DFT results

- SrCu3Si2 [P6_3/mmc], point defect Ge_{Si}, 1 out of 12: WC (remark: doubtful: it includes the strain energy of another functional's geometry) substitution energy 0.00 eV
- CsCaAt3 [P63/mmc], K substituting for Cs, 1 in 6: hybrid DFT (HSE06) (remark: doubtful: a reported test of magnetic order or of stability may not show what is said of it) substitution energy 0.54 eV
- Ba6IrPt2 [R-3], point defect Ag_{Ir}, 1 out of 4: DFT (PBEsol) substitution energy -0.36 eV
- Ti3Ru [Fm-3m], point defect Ta_{Ti} (next to 4 Ru and 4 Ti), 1 out of 24: DFT (r2SCAN) substitution energy 0.25 eV
- FePt2Ni9 [P4/mmm], point defect Ag_{Pt}, 1 out of 8: DFT (PBEsol) substitution energy 1.00 eV
- Ag2HgSiS2Se2 [C2], Te substituting for Se, 1 in 8: DFT (LDA) (remark: doubtful: it includes the strain energy of another functional's geometry) substitution energy 0.43 eV
- CuAsO4 [I-4], point defect Ag_{Cu}, 1 out of 4: PET-OMat-S (machine-learned potential) substitution energy 0.99 eV
- MgZnSeTe [R3m], Bi substituting for Se, 1 in 16: DFT (PBEsol) substitution energy 3.39 eV
- Ca2AgAl7 [P4mm], Pb substituting for Ag, 1 in 4: PBEsol+D3(BJ) (remark: doubtful: it includes the strain energy of another functional's geometry) substitution energy 1.10 eV
- M'-YTaO4 [P2/c], Sn substituting for Ta, 1 in 4: DFT (LDA) (remark: doubtful: it includes the strain energy of another functional's geometry) substitution energy 7.43 eV
- Ti3GeN2 [P6_3/mmc], point defect C_{N}, 1 out of 16: hybrid DFT (HSE06) substitution energy 1.30 eV
- Cd7S2Se3Te2 [Cm], point defect As_{Te} (site 2 of 2), 1 out of 6: mBEEF (remark: doubtful: it includes the strain energy of another functional's geometry) substitution energy 1.42 eV
- Sr2AlGeAs [P-1], Si substituting for Ge, 1 in 6: DFT (PBEsol) substitution energy 0.43 eV
- NbWAlC [P-3m1], point defect Hg_{Al}, 1 out of 8: r2SCAN+SOC substitution energy 1.06 eV
- NaIrPb2O6 [R3], vanadium replacing Pb (site 1 of 2), 1 out of 6: DFT (r2SCAN) (remark: doubtful) substitution energy -4.05 eV
- TaPd [P4/nmm], point defect Mg_{Pd}, 1 out of 16: MACE-MPA-0 (machine-learned potential) substitution energy 1.23 eV
- MgCd3Hg3S7 [P1], point defect Al_{Hg} (site 1 of 3), 1 out of 6: DFT (LDA) (remark: doubtful: it includes the strain energy of another functional's geometry) substitution energy -1.26 eV
- Ni3Ga2Al [P-3m1], point defect Zn_{Ga}, 1 out of 12: DFT (r2SCAN) substitution energy 0.16 eV
- V5Se4 [I4/m], point defect Au_{V} (12-fold site), 1 out of 15: DFT (r2SCAN) substitution energy 2.61 eV
- B20 ruthenium monosilicide, point defect Te_{Si}, 1 out of 16: DFT (PBEsol) substitution energy 3.12 eV
- Zr6PtSb2 [P31m], point defect As_{Sb}, 1 out of 12: DFT (r2SCAN) substitution energy -0.54 eV
- Zr2Co [I4/mcm], point defect Ti_{Zr}, 1 out of 16: hybrid DFT (HSE06) substitution energy 0.16 eV
- orthorhombic MnAl6, point defect In_{Mn}, 1 out of 4: DFT (r2SCAN) substitution energy 3.27 eV
- lithium borocarbide [P6_3/mmc], point defect Ge_{B}, 1 out of 18: DFT (r2SCAN) substitution energy 4.35 eV
- TiSnS2Se2 [Cm], point defect P_{S} (site 3 of 3), 1 out of 12: DFT (PBEsol) substitution energy 1.38 eV
- vysotskite (palladium sulfide), point defect Al_{Pd} (site 3 of 3), 1 out of 16: vdW-DF (remark: doubtful: it includes the strain energy of another functional's geometry) substitution energy -1.37 eV
- TaVO5 [Pnma], point defect Pd_{V}, 1 out of 4: hybrid DFT (HSE06) (remark: doubtful: it includes the strain energy of another functional's geometry) substitution energy 12.39 eV
- auricupride (AuCu3), point defect Ca_{Cu}, 1 out of 24: PET-OMat-S (machine-learned potential) substitution energy -0.02 eV
- RbScTe2 [R-3m], Bi substituting for Te, 1 in 14: optPBE-vdW (remark: doubtful: the k-mesh, or the interpolation on it, may be too coarse) substitution energy 2.17 eV
- ZnCN2 [C2], Se substituting for N, 1 in 16: hybrid DFT (HSE06) substitution energy 2.45 eV
- La8Ge3Se5 [R-3m], P substituting for Se (site 1 of 3), 1 in 10: hybrid DFT (HSE06) substitution energy 0.94 eV
- Ge3SeTe2 [P3m1], P substituting for Se, 1 in 4: vdW-DF-C09 (remark: doubtful: it includes the strain energy of another functional's geometry) substitution energy 1.10 eV